r2SCAN+SOC gives the MoNb(100) surface (#129) (6.8 Å film) an average DOS within approximately ±0.2 eV of the Fermi level of 1.033 states/eV per atom.